Simulation summary

seleninyl fluoride in P21/m, at a pressure of 3 GPa by rVV10 -> calculated E_gap 3.29 eV
Ca3Tl3SeS2Cl3 in Cm, +1% uniaxial strain along [100] by DD-r²SCANH -> calculated E_gap 3.97 eV
TaBiO5 in P4/n by PBEsol -> V/N 13.9 Å³ per atom
gamma''-NbNi3 in I4/mmm, -1% uniaxial strain along [001] by HSE06 -> calculated E_gap 0.00 eV
SrMgSe2 in R-3m by PBEsol -> elastic Debye temperature θ_D 294.1 K
CaSr5As4 in P-3m1 by PBEsol -> bulk modulus 37 GPa
SrSbAs in P3m1 by HSEsol -> calculated E_gap 0.00 eV
HfTiBS in R3m by HSE06 -> electronic DOS in a window of about ±0.2 eV centered on the Fermi energy 0.341 states/eV per atom, average band velocity magnitude at E_F 4.957 10⁵ m/s
Cd5ZnSeS3Te2 in Cm by rev-vdW-DF2 (remark: doubtful: the gap is so narrow that the bands may be inverted) -> CBM effective mass 0.06 m_e
titanium monosulfide in P-6m2 by LDA (remark: without LO-TO splitting) -> highest phonon wavenumber at q = 0 (without LO–TO splitting) 396 cm⁻¹
TaNbV4 in F-43m by OFR2 -> electronic DOS in a window of about ±0.2 eV centered on the Fermi energy 1.591 states/eV per atom
Ta3Pd in Pm-3n by r2SCAN -> VRH Poisson's ratio 0.312, polycrystalline longitudinal sound velocity 4.714 km s⁻¹, transverse wave speed c_T in a polycrystalline solid 2.463 km s⁻¹, elastic Debye temperature θ_D 317.4 K
Rh2AgSn in Fm-3m by rev-vdW-DF2 -> V/N 16.5 Å³ per atom
Hf2AlC MAX phase in P63/mmc by optB88-vdW -> electronic DOS in a window of about ±0.2 eV centered on the Fermi energy 0.302 states/eV per atom
GaAl4Sb5 in I-4m2 by MACE-MPA-0 (machine-learned potential) (remark: without LO-TO splitting) -> highest phonon wavenumber at q = 0 (without LO–TO splitting) 290 cm⁻¹
Cl3F in Cmc21, at a pressure of 2 GPa by PBEsol+D3 -> V/N 19.2 Å³ per atom